First-principles data

Compound  Symmetry  Case  Functional  Remark  Result
InGa3Al2P6  P3m1  -  DFT (PBEsol)  -  hole mass (harmonic mean over directions) 0.318 m_e
ordered PbS₀.₅Se₀.₅  -  isolated sheet  DFT (PBE)  doubtful  hole mass (harmonic mean over directions) 0.171 m_e
ScCu₂InO₄  C2/m, no. 12  -  DFT-LDA  doubtful  hole mass (harmonic mean over directions) 3.547 m_e
Pb2AlNbO6  Pmm2  +0.75% biaxial strain in the (001) plane  DFT-LDA  -  hole mass (harmonic mean over directions) 0.444 m_e; energy relative to the unstrained cell 1.263 meV/atom; mean in-plane stress, positive in tension 2.489 GPa